[vdW-DF3-opt1] MoN (P63/mmc), Ge substituting for Mo (site 1 of 2), 1 in 16 (remark: doubtful: it includes the strain energy of another functional's geometry): substitution energy = 3.08 eV
[r²SCAN+D3(BJ)] K3H2F (I4/mmm), Cl substitutional on F, sublattice concentration 1/9: substitution energy = 1.58 eV
[DFT (r2SCAN)] CaY2ZrO6 (R3), Cd substitutional on Y (site 2 of 2), sublattice concentration 1/8: substitution energy = 8.46 eV
[MACE-MPA-0 (machine-learned potential)] CuAu-type copper indium sulfide, P substitutional on In, sublattice concentration 1/8: substitution energy = 2.59 eV
[DFT (PBEsol)] In2B5N7 (Cm), Al substituting for B (site 4 of 5), 1 in 15: substitution energy = -0.34 eV
[BEEF-vdW] ZrMn2Pd9 (P4/mmm), Cd substitutional on Pd (site 4 of 4), sublattice concentration 1/18 (remark: doubtful: it includes the strain energy of another functional's geometry): substitution energy = 0.07 eV
[DFT-LDA] Ge4Si3 (Imm2), P substitutional on Si (site 6 of 6), sublattice concentration 1/12 (remark: doubtful: it includes the strain energy of another functional's geometry): substitution energy = 0.46 eV
[PET-MAD-S 1.6 (machine-learned potential)] TaNb2W5 (I4/mmm), Sc substitutional on Ta, sublattice concentration 1/4: substitution energy = 0.77 eV
[r²SCAN+D3(BJ)-ATM] Cd3HgTe4 (I-42m), Bi substituting for Cd (site 2 of 2), 1 in 15 (remark: doubtful): substitution energy = 2.10 eV
[DFT (r2SCAN)] Y3AlO (R-3m), Sn substituting for Al, 1 in 7: substitution energy = -0.52 eV
[BEEF-vdW] CdSn7O8 (P4mm), Li substitutional on Sn (site 1 of 7), sublattice concentration 1/14 (remark: doubtful: it includes the strain energy of another functional's geometry): substitution energy = -0.91 eV
[optB88-vdW] Ca2PdCuP2 (P-6m2), Mg substituting for Ca, 1 in 18 (remark: doubtful: it includes the strain energy of another functional's geometry): substitution energy = 1.66 eV
[DFT (PBEsol)] wolframite-type indium tantalate, Hg substitutional on In, sublattice concentration 1/8: substitution energy = 4.86 eV
[OFR2] NbPd5Al (P4/mmm), Zn substitutional on Pd (11-fold site), sublattice concentration 1/20 (remark: doubtful: it includes the strain energy of another functional's geometry): substitution energy = 1.67 eV
[PET-MAD-S 1.6 (machine-learned potential)] ordered Mg0.5Zn0.5Ag (Fm-3m), Li substitutional on Mg, sublattice concentration 1/8: substitution energy = -0.11 eV
[r²SCAN+rVV10] tetragonal Cu3AsS4, Bi substitutional on As, sublattice concentration 1/4: substitution energy = 0.32 eV